Computed values

[r²SCAN] amorphous InGaZnO4 of low density (5.53 g/cm³), O atom (bonded to 1 In and 2 Ga; 3.18 Å from the defect) at an O vacancy (charge 0; the missing O was bonded to 2 In and 1 Ga; nearest metals In at 1.5 Å, Ga at 1.7 Å, In at 2.5 Å, Zn at 3.2 Å and In at 3.5 Å) (remark: not checked against measurements; a learned potential made the glass; with the core hole its sign may differ): initial-state O 1s binding energy relative to the average for oxygen in the defect-free film = -0.02 eV, initial-state oxygen 1s core-electron binding energy minus that of the same atom without the defect = -0.11 eV